* La3Ag3Sb4 [I-43d]: r2SCAN+rVV10 mean Bader basin volume V_Bader of La 22.8 Å^3, mean Bader basin volume V_Bader of Ag 21.3 Å^3, mean Bader basin volume V_Bader of Sb 32.8 Å^3
* Na2BeCl4 [Pnma]: r2SCAN meta-GGA energy above the ground-state hull 0.0 meV/atom, cohesive energy 3.52 eV per atom, mass density 2.00 g/cc
* Mg5MnCl12 [C2/m]: r2SCAN+U+rVV10 shifted to the HSE06 gap photon energy at which the direct absorption coefficient reaches 1 μm⁻¹ 6.41 eV, calculated offset of the absorption onset above the band gap 0.83 eV, photon energy at which the direct absorption coefficient reaches 10 μm⁻¹ 7.28 eV, α at 589 nm (direct transitions only) 0.00 per μm, ideal solar cell efficiency for a 0.5 μm thick absorber with direct absorption only 0.0 %
* Sc2OI3 [C2/m]: r2SCAN+rVV10 cell volume per atom 28.9 Å³ per atom
* Na2In2TeS6 [C2/m]: r2SCAN + SOC r2SCAN gap with SOC 1.73 eV
* BiAlGeO5 [C2/c]: r2SCAN meta-GGA conduction-band effective mass along the [101] axis 0.51 m0, effective mass of electrons in the plane perpendicular to that direction 1.7 m0
* TaTe2 [C2/m]: r2SCAN+rVV10 average Bader charge of Ta 1.25 e, average Bader charge of Te -0.62 e
* AgAu3Zn8 [Fmmm]: r2SCAN meta-GGA average Bader charge of Ag -0.39 e, average Bader charge of Au -0.84 e, average Bader charge of Zn 0.36 e
* Y10Sn4C3 [I4/mmm]: r2SCAN meta-GGA ħω_p 1.95 eV, v_F,rms 3.06 ×10⁵ m/s, ρλ 41.4 ×10⁻¹⁶ Ω m², minimum plasma frequency 1.11 eV, maximum plasma frequency 2.25 eV, figure of merit ρλ along the optimal transport axis 31.0 ×10⁻¹⁶ Ω m²
* FrUZrTe5 [Pmma]: r2SCAN+rVV10 cell volume per atom 35.5 Å³ per atom
* Ac3NiGa2O9 [P-3m1]: r2SCAN+U electronic density of states at the Fermi level N(E_F) 0.078 per eV per atom
* SrNi2GeN [Cmcm]: r2SCAN meta-GGA number of electrons in occupied 3d states per Ni atom 8.7, centroid of the occupied Ni 3d PDOS (E_F = 0) -2.41 eV, number of electrons in occupied 4s states per Ge atom 1.6, centroid of the occupied Ge 4s PDOS (E_F = 0) -9.32 eV, number of electrons in occupied 4p states per Ge atom 3.3, centroid of the occupied Ge 4p PDOS (E_F = 0) -3.45 eV
* Sc2HfRu3 [P-3m1]: r2SCAN meta-GGA reflectance at 450 nm 41 %, reflectance at 550 nm 46 %, reflectance at 633 nm 42 %, reflectance at 650 nm 40 %
* Y2ScCu [Pnma]: r2SCAN meta-GGA optical dielectric constant (real part, 633 nm) -1.9, ε_2 at 633 nm 19
* IrSn3Ge [C2/m]: r2SCAN meta-GGA cell volume per atom 22.5 Å³ per atom
* L12 TiPd3: r2SCAN meta-GGA V_zz(Ti) 0.00 ×10²¹ V/m²
* TiIr3Ga2 [P4/mmm]: r2SCAN meta-GGA imaginary dielectric function ε_2 (interband only) at 3 eV 17, imaginary dielectric function ε_2 (interband only) at 5 eV 11
* Na2InCrSe4 [P2/m]: r2SCAN meta-GGA formation energy -1.04 eV per atom
* Cu3CrS4 [I-42m]: r2SCAN meta-GGA optical dielectric constant (real part, 633 nm) 5.1, ε_2 at 633 nm 7.3
* Y3Ir4Sn4 [Immm]: r2SCAN meta-GGA calculated energy gap including spin-orbit interaction 0.00 eV
* RbCmTe4 [P4/nbm]: r2SCAN+rVV10 shifted to the HSE06 gap refractive index perpendicular to the c axis at 589 nm 4.33, n_c(589 nm) 2.53
* CeCo(PO4)2 [C2/m]: r2SCAN+U shifted to the HSE06 gap calculated offset of the absorption onset above the band gap 0.10 eV, photon energy at which the direct absorption coefficient reaches 10 μm⁻¹ 1.93 eV, α at 589 nm (direct transitions only) 13 per μm, ideal solar cell efficiency for a 0.5 μm thick absorber with direct absorption only 27.7 %
* RbMgP [P4/nmm]: r2SCAN+rVV10 energy separation between the two highest valence bands 0.00 eV
* Fr2CuAsBr6 [Fm-3m]: r2SCAN+rVV10 band center ε_4p − E_VBM of occupied Br states -2.84 eV